Calculated properties

When Rb2InBiBrCl5 (P1, No. 1) is calculated with HSE06, the energy of mixing from Rb2InBiCl6 and Rb2InBiBr6 in the R3 structure is -0.528 meV/atom.
When Rb2InBiBr5Cl (P1, No. 1) is calculated with HSE06, the energy of mixing from Rb2InBiCl6 and Rb2InBiBr6 in the R3 structure is 0.387 meV/atom.